{"formula": "ordered CdSe0.8Te0.2", "sg": "I-4", "case": "neutral Se-site vacancy (V_{Se}), pure-element reservoirs, 30-atom supercell", "xc": "DFT (r2SCAN)", "defect formation enthalpy ΔHf [eV]": 3.07}
{"formula": "BaMnS2O8", "sg": "R-3", "case": "neutral Cu interstitial defect (Cu_{i}), pure-element reservoirs, 36-atom supercell", "xc": "r²SCAN+rVV10", "remark": "doubtful: it includes the strain energy of another functional's geometry", "defect formation enthalpy ΔHf [eV]": 4.42}
{"formula": "Hf5ZrC3N3", "sg": "P3m1", "case": "neutral Hf vacancy (site 1 of 5), 36-atom cell, from the pure elements", "xc": "DFT (PBEsol)", "defect formation enthalpy ΔHf [eV]": 6.19}
{"formula": "Sc2NiGa", "sg": "P4/mmm", "case": "neutral Ni-site vacancy (V_{Ni}), pure-element reservoirs, 32-atom supercell", "xc": "PET-OMat-S (machine-learned potential)", "defect formation enthalpy ΔHf [eV]": 1.38}
{"formula": "Ta2V2CN3", "sg": "P3m1", "case": "neutral native C interstitial (C_{i}), pure-element reservoirs, 32-atom supercell", "xc": "hybrid DFT (HSE06)", "remark": "doubtful: it includes the strain energy of another functional's geometry", "defect formation enthalpy ΔHf [eV]": 0.82}
{"formula": "Hf2Zr2SnS10", "sg": "P-1", "case": "neutral Sn-on-Zr antisite, 30-atom cell, from the pure elements", "xc": "rVV10", "defect formation enthalpy ΔHf [eV]": 3.86}
{"formula": "HfPt9Zn2", "sg": "P4/mmm", "case": "neutral B interstitial defect (B_{i}), pure-element reservoirs, 24-atom supercell", "xc": "r²SCAN+SOC", "remark": "doubtful: it includes the strain energy of another functional's geometry", "defect formation enthalpy ΔHf [eV]": -0.08}
{"formula": "CsCr5Se8", "sg": "C2/m", "case": "neutral Cr interstitial, 28-atom cell, from the pure elements", "xc": "DFT (PBEsol)", "remark": "doubtful: it relaxed to a cell whose proportions differ from the given one's by over 8%", "defect formation enthalpy ΔHf [eV]": 1.62}
{"formula": "Ti9VSi6", "sg": "P312", "case": "neutral Ti-site vacancy (v_{Ti}) (site 3 of 4), pure-element reservoirs, 32-atom supercell", "xc": "BLYP", "remark": "doubtful: it includes the strain energy of another functional's geometry", "defect formation enthalpy ΔHf [eV]": 2.19}
{"formula": "Ba2CuZn3Sn4", "sg": "P-4m2", "case": "neutral Zn-site vacancy (V_{Zn}) (5-fold site), pure-element reservoirs, 30-atom supercell", "xc": "SevenNet-0 (machine-learned potential)", "defect formation enthalpy ΔHf [eV]": 0.50}
{"formula": "NaCd2InS4", "sg": "I-42m", "case": "neutral Na antisite on the In site (Na_{In}), pure-element reservoirs, 32-atom supercell", "xc": "SevenNet-0 (machine-learned potential)", "defect formation enthalpy ΔHf [eV]": 1.83}
{"formula": "Ta3W2Mo2P7", "sg": "P3m1", "case": "neutral B interstitial defect (B_{i}), pure-element reservoirs, 42-atom supercell", "xc": "MS-PBEl", "remark": "doubtful: it includes the strain energy of another functional's geometry", "defect formation enthalpy ΔHf [eV]": 1.95}
{"formula": "W2SSeTe2", "sg": "P3m1", "case": "neutral Se-site vacancy (V_{Se}), pure-element reservoirs, 24-atom supercell", "xc": "r²SCAN+rVV10", "defect formation enthalpy ΔHf [eV]": 3.45}
{"formula": "CoC4N2H4Cl2", "case": "neutral N antisite on the C site (N_{C}) in a sheet, pure-element reservoirs, 26-atom supercell", "xc": "hybrid DFT (HSE06)", "remark": "doubtful", "defect formation enthalpy ΔHf [eV]": 1.11}
{"formula": "PdCuTe4", "sg": "P2/m", "case": "neutral Pd-site vacancy (V_{Pd}), pure-element reservoirs, 24-atom supercell", "xc": "MACE-MPA-0 (machine-learned potential)", "remark": "doubtful: the cells may differ in a second way, such as a distortion that only some of them made, so their differences needn't come from the stated change", "defect formation enthalpy ΔHf [eV]": 1.83}
{"formula": "InGa3Se4Te2", "sg": "Cm", "case": "neutral native In interstitial (In_{i}), pure-element reservoirs, 30-atom supercell", "xc": "DFT (r2SCAN)", "defect formation enthalpy ΔHf [eV]": 1.73}